Computed values

crystal & symmetry & case & functional & remark & substitutional energy [eV] \\
\hline
hexagonal Zr$_3$GaN$_2$ & P6$_3$/mmc, No. 194 & substitutional Zn on the Ga site, 1 in 6 & r2SCAN+SOC & doubtful: it includes the strain energy of another functional's geometry & 0.97 \\
tetragonal La$_5$InTe$_4$ & I4/m, No. 87 & substitutional P on the Te site, 1 in 16 & DFT (r2SCAN) & - & 0.11 \\
tetragonal Mg$_9$AgIn$_2$ & P4/mmm, No. 123 & substitutional Sn on the In site, 1 in 8 & PET-OMAD-S (machine-learned potential) & - & -0.19 \\
monoclinic TaWSi$_4$ & C2/m, No. 12 & substitutional Bi on the Si site (next to 5 Si, 4 Ta and 1 W), 1 in 24 & r2SCAN+SOC & - & 3.62 \\
Nb2AuC & R-3m & Cu substituting for Au, 1 in 7 & DFT (LDA) & doubtful: it includes the strain energy of another functional's geometry & 0.97 \\
trigonal ZrNb$_3$Al$_2$C$_2$ & P3m1, No. 156 & substitutional B on the C site (next to 3 Nb and 3 Zr), 1 in 8 & DFT-PBEsol & doubtful & 0.84 \\
triclinic AuCuSn$_2$ & P1, No. 1 & substitutional Ge on the Sn site (site 3 of 6), 1 in 12 & DFT (r2SCAN) & - & 0.49 \\
rhombohedral CsTlBr$_2$ & R-3m, No. 166 & substitutional Te on the Br site, 1 in 14 & hybrid DFT (HSE06) & doubtful: it includes the strain energy of another functional's geometry & 2.79 \\
trigonal RuRhCoAl$_3$ & P3m1, No. 156 & substitutional Cd on the Al site (next to 6 Al, 3 Co, 2 Rh and 3 Ru), 1 in 18 & rev-vdW-DF2 & doubtful: it includes the strain energy of another functional's geometry & 2.87 \\
Ca6NiSb2 & P-62m & Sn substituting for Sb, 1 in 12 & r2SCAN+SOC & doubtful: it includes the strain energy of another functional's geometry & 1.20 \\
NiAs-type TiS & - & substitutional Sc on the Ti site, 1 in 18 & r2SCAN+rVV10 & - & -0.61 \\
monoclinic Mg$_2$ZrTiN$_4$ & P2/m, No. 10 & substitutional P on the N site (next to 3 Mg, 1 Ti and 2 Zr), 1 in 16 & r2SCAN+rVV10 & - & 3.74 \\
FeSi-type PtAl & - & substitutional Cu on the Pt site, 1 in 16 & PET-OMat-S (machine-learned potential) & - & 1.38 \\
rhombohedral CdB$_2$GeO$_6$ & R-3, No. 148 & substitutional Si on the B site, 1 in 8 & revTPSS & doubtful: it includes the strain energy of another functional's geometry & 1.63 \\
rhombohedral BaCu$_2$In & R-3m, No. 166 & substitutional Cd on the In site, 1 in 8 & DFT (r2SCAN) & - & 0.50 \\
A-site-ordered perovskite LaRu$_4$Cu$_3$O$_{12}$ & - & substitutional P on the O site, 1 in 24 & hybrid DFT (HSE06) & doubtful: this method may have relaxed the cell to another structure than the given one & 1.98 \\